{"formula": "(101) face of α-cristobalite SiO2 bearing 2.4 –OSi(CH3)3 and 2.4 –OH groups per square nanometer", "case": "band of the umbrella of CH3 bonded to Si (the higher in wavenumber of 2 such; 2 modes per cell) at the reacting site after the step O-H* + HfCl4 → O-HfCl3* + HCl, 1.6 nm² surface cell", "xc": "r²SCAN+rVV10", "remark": "not checked against measurements; one of several forms of this termination; the product may have lower forms", "surface-normal component of the infrared intensity per cell [km/mol]": 13}